Calculated properties

According to r²SCAN+rVV10, a top Cu atom (originally bonded to 4 Cl) carrying 2 SMe2 on CuCl2(001) slab (A = 1.67 nm² per surface cell) (remark: a lower magnetic state may exist; a state may be metastable) has a Bader charge on Cu of 0.87 e, a sum of the Bader charges of the ligands of 0.52 e, a Δz of the Cu atom (positive outward) of 2.44 Å, a shortest bond distance from the Cu atom to the surface of 2.30 Å and a number of surface bonds retained by the Cu atom of 3.